1. β′-Mg9Si5, (11-23) slab, Si-terminated, with Mg2Si3, Si and Mg beneath: r2SCAN surface energy 0.87 J/m²
2. SrIrO4 in C2/c, (001) surface, ending in O over O and SrIr: r2SCAN surface energy 0.67 J/m²
3. BaC2F2O6Pb2 in R-3m, No. 166, (01-12) slab, F-terminated, with PbO and C beneath: r²SCAN+rVV10 surface energy 0.53 J/m²
4. NiAs-type STi, (0001) slab, terminated by a half-occupied layer of S, with Ti beneath: r2SCAN surface energy 1.65 J/m²
5. GePdS2Se in C2/m, No. 12, (20-1) slab, Se-terminated, with Pd beneath: r²SCAN+rVV10 surface energy 0.18 J/m²
6. O5SrTiV in C2/c, No. 15, (110) slab, O-terminated, with SrV beneath: r2SCAN surface energy 0.75 J/m²
7. Ca5N6Si2 in C2/m, No. 12, (11-1) slab, terminated by Ca (out of CaN), with N (out of CaN) and Si beneath: r2SCAN surface energy 1.24 J/m²
8. TaRu3 in Pm-3m, (110) surface, ending in half a plane of Ru over TaRu: r2SCAN surface energy 2.80 J/m²
9. AgCuAl2O4 in P-6m2, (0001) surface, ending in half a plane of Ag over O: r2SCAN surface energy 1.68 J/m²
10. Al5Co4Mn in P4/mmm, No. 123, (101) slab, CoAl-terminated, with CoAl and MnAl beneath: r2SCAN surface energy 2.57 J/m²
11. S12V7 in C2/m, No. 12, (001) slab, terminated by 3 S, with 3 V, 3 S and V beneath: r²SCAN+rVV10 surface energy 0.21 J/m²
12. FLaMoO4 in C2/m, No. 12, (11-1) slab, O-terminated, with MoO and O beneath: r2SCAN surface energy 0.55 J/m²